Calculated properties

We ran HSE06 on r²SCAN geometries on an O atom (bonded to 3 In and 1 Zn; 3.96 Å from the defect) at an O vacancy holding one H (charge -1; as H on metal; the missing O was bonded to 4 Zn; nearest metals Zn at 1.8 Å, Zn at 1.8 Å, Zn at 2.0 Å, Zn at 2.1 Å and Zn at 2.9 Å) in non-crystalline In-Zn oxide of metal composition In:Zn = 1:2 (remark: such values missed their lab check; a learned potential made the glass; it may ionize in a larger cell; metals trap two of the electrons, and in HSE06 such forms are almost never as stable as charge +1) and found that its quadrupole coupling C_Q of ¹⁷O is -2.03 MHz. We ran r²SCAN-D4//ωB97X-D3(BJ) on the oxidative addition reaction Rh(Me-amd)(CO)(g) + H2S(g) → RhH(Me-amd)(SH)(CO)(g) (Me-amd: N,N'-dimethylacetamidinate) (remark: the same calculation in ωB97M-V missed its lab check on transition metals' reaction enthalpies) and found that its reaction enthalpy at 298 K is -152.7 kJ/mol. When a C atom (bonded to O and 2 C, and to 2 Ta of the surface) of intact adsorbed acetylacetone (enol) on Ta(110) (clean surface) (coverage 0.81 per nm²) is calculated with r²SCAN ΔSCF on r²SCAN+rVV10 geometries (remark: not checked against measurements), the core-level C 1s binding-energy shift (relative to C bonded to O and 2 C in gaseous Hacac, 1.25, 1.43 and 1.50 Å from its heavy neighbours, after adding the adsorbate-free surface's work function) is -2.23 eV, the initial-state part of the C 1s shift (relative to C bonded to O and 2 C in gaseous Hacac, 1.25, 1.43 and 1.50 Å from its heavy neighbours, after adding the adsorbate-free surface's work function) is 0.93 eV and the final-state (screening) part of the C 1s shift (relative to C bonded to O and 2 C in gaseous Hacac, 1.25, 1.43 and 1.50 Å from its heavy neighbours, after adding the adsorbate-free surface's work function) is -3.16 eV. When a substrate-free Hf0.5Zr0.5O2 film 6 cation layers thick, cut parallel to the (101) plane of the tetragonal P42/nmc crystal (indexed on a 3.6 × 3.6 × 5.2 Å cell, Hf and Zr in alternate planes, with 2 H2O taken up on each face, doped with 1 Ti for Hf per 45 Å² cell, dopants in the second cation layer at the face with the higher vacuum level before doping) is calculated with one-shot HSE06 on r²SCAN+rVV10 orbitals and geometries (remark: not checked against measurements; sensitive to the arrangement of H; the k-mesh can miss a band edge), the ionisation energy (face with the higher vacuum level before doping) is 7.82 eV, the ionisation energy (face with the lower vacuum level before doping) is 7.55 eV, the electron affinity (face with the higher vacuum level before doping) is 2.34 eV, the electron affinity (face with the lower vacuum level before doping) is 2.07 eV and the calculated band gap (counting any surface states) is 5.47 eV. We ran HSE on Cl on C's site in C in Fd-3m (net spin 1 μB at charge +2 and 2 μB at charge +1) (remark: the spin is unsure) and found that its mass-weighted displacement ΔQ between the charge states (+2/+1) is 1.06 amu^½ Å and its largest displacement of an atom between the charge states (+2/+1) is 0.17 Å. When Gd-substituted polar orthorhombic HfO2 with Gd on 12.5% of cation sites and 3.12% of the O sites vacant to compensate it ((001) film at 0% biaxial strain, one quasi-random Hf28Gd4O62 cell, uniform polarization reversal with oxygen crossing the cation planes, through Pbcm) is calculated with HSE06 on r²SCAN+rVV10 geometries (remark: not checked against measurements), the switching barrier is 201.9 meV per formula unit. We ran r²SCAN+rVV10//rev-vdW-DF2 on Al(CH3CH(CH2)CH3)3 adsorbed on Al/Ni-terminated NiAl(110) precovered with 6.1 Cl per nm² (1.64 nm² cell) (remark: the same calculation in rev-vdW-DF2 missed its lab check on clean surfaces; the layer rearranges into a higher form than its reference, and a lower one may exist; an adsorbed state may be short-lived; it may split as it lands; the search may have missed a lower arrangement of the layer; it binds differently on the clean surface) and found that its change in adsorption energy from the clean surface (positive if weaker) is 0.38 eV. We ran r²SCAN ΔSCF on r²SCAN+rVV10 geometries on an N atom (in C9H17N2O3Zr; bonded to 2 C and Zr, and to Zr of the surface; one of 2 alike) of the adsorbed product of the step O-Zr(C5H5)(NMe2)2* + O3 → O-Zr(C5H5)(NMe2)(NMeCH2-OOOH)* (earlier: ZrCp(NMe2)3 binds at O-H and loses NMe2 as HNMe2) on hydroxylated m-ZrO2(-111) at a bridging OH coverage of 4.5 nm⁻² (coverage 0.75 per nm²) (remark: its lab check passed, but had no case like this; the product may have lower forms) and found that its core-level N 1s binding energy (from the vacuum level of the adsorbate-free surface, calibrated to one measured line) is 402.72 eV. We ran GGA-PBEsol on a step kink (step edge ∥ [011]) on the (100) surface of Rh in Fm-3m, no. 225 (unreconstructed, from the vicinal (29 -5 3) surface with kinks 10.7 Å apart and terraces 9.7 Å wide, for the Rh atom with 9 neighbours within 3.20 Å) and found that its outward displacement from the bulk site (normal to the vicinal surface) is 0.00 Å, its mean change in its bond lengths from the bulk is -0.6 % and its centre of its occupied d states (relative to the Fermi level) is -2.57 eV. We ran PBEsol ΔSCF on r²SCAN+rVV10 geometries on a surface Cu atom (bonded to 9 Cu, and to N of the adsorbate; 0.2 Å above the adsorbate-free surface's top heavy atom) beside the adsorbed product of the step NMe2* → MeN=CH2* + H* (earlier: NMe2 is adsorbed alone) on Cu(111) (clean surface) (coverage 1.14 per nm²) (remark: its lab check passed, but had no case like this; the product may have lower forms) and found that its core-level Cu 2p3/2 binding energy (from the Fermi level, calibrated to one measured line) is 932.56 eV and its core-level Cu 2p3/2 binding-energy shift (relative to the substrate's own line) is -0.25 eV. When the gas-phase dissociative electron attachment e⁻ + Fe(CO)4(NMe3) → Fe(CO)4⁻ + NMe3 is calculated with r²SCAN-D4//ωB97X-D3(BJ) (remark: not checked against measurements; the double hybrid and the other functionals disagree), the thermochemical threshold energy at 0 K is -1.30 eV. When the reaction SiHCl3(g) → SiHCl2* + Cl* (dissociative adsorption; SiHCl2 goes to the Ge atom and Cl to the B atom) at the two atoms of one dimer (bare Ge and bare B) on otherwise H-covered Ge(001)-2×1 (2.56 nm² cell) is calculated with HSE06-D3(BJ)//r²SCAN+rVV10 (remark: not checked against measurements; its electronic state is in doubt), the reaction energy (from the separated reactants to the product) is -1.45 eV and the reaction energy (from the separated reactants to the product, at the best site found) is -1.76 eV. When an N dangling bond (backed by three Ga) near the interface of Si3N4 on the polar faces of GaN (1.0 Å into the GaN from interface 2, the N face, (000-1), of GaN against Si3N4, total charge 0, reaction: N• + H2 → N-H + H) is calculated with r²SCAN (remark: one path at one site in one model; not checked against measurements), the reaction energy from separated reactants to separated products is 0.53 eV. We ran HSE06-D3(BJ)//r²SCAN+rVV10 on the reaction Y* + 3 F* + 3 SiI4(g) → Y vacancy + YI3(g) + 3 SiFI3(g) at a top Y atom (originally bonded to 3 O and 3 F) on fluorinated (111)-oriented slab of bixbyite Y2O3 with 3.1 × 10¹⁴ fluorine atoms per cm² (1.94 nm² cell) (remark: r2SCAN+rVV10 missed its lab check on which materials etch) and found that its overall reaction energy per atom removed is 7.39 eV. When [Y(C2H3O2)(H2O)6]²⁺ + C2H3O2⁻ = [Y(C2H3O2)2(H2O)5]⁺ + H2O (aqueous) (ligand, in any protonation state: acetate) is calculated with r²SCAN-D4/SMD//B3LYP-D4 with no outer waters (remark: the same calculation in ωB97M-V/SMD missed its lab check; the method's mean absolute error on like measurements is 10.1 log units), the log10 of the binding constant at 25 °C is 8.5. We ran harmonic transition-state theory on r²SCAN+rVV10//rev-vdW-DF2 on the reaction Ir(cod)(Cp)* → Ir(cyclo[CCHCHCHCH])(cod)* + H* on Ir(211) precovered with 5.5 H per nm² (1.82 nm² cell, cod: 1,5-cyclooctadiene) (remark: the same calculation in rev-vdW-DF2 missed its lab check on clean surfaces' barriers; the barrier may be far too high, as the path may not begin at the reactant's lowest pose; may be too fast, as any rise to the separated fragments isn't counted) and found that its log10 of the reaction probability per collision from the gas (300 °C, if the layer doesn't block it) is 0.0.